Calculated properties

2-atom Ru cluster on TiN(111) capped by 1 ML NH occupying the N sites of the following layer, adsorption only, no surface reaction by RPBE (remark: the same calculation in r2SCAN+rVV10 missed its lab check; rests on an intact structure that is metastable against reacting with the surface; an idealized termination) → energy of the heaped or upright form less the flat-lying form -0.75 eV
Au_2 cluster on the clean GaN(101̄0) surface, adsorption only, no surface reaction by DFT (PBEsol) (remark: the same calculation in r2SCAN+rVV10 missed its lab check) → energy of the heaped or upright form less the flat-lying form 0.75 eV
Pd4 cluster adsorbed on the clean (1̄11) surface of monoclinic HfO₂, adsorption only, no surface reaction by r2SCAN+rVV10 (remark: this method missed its lab check) → energy of the heaped or upright form less the flat-lying form -0.48 eV
Ni_4 cluster on the clean ZrN(100) surface, adsorption only, no surface reaction by r2SCAN+rVV10 (remark: this method missed its lab check; the flat form isn't level) → energy of the heaped or upright form less the flat-lying form 0.00 eV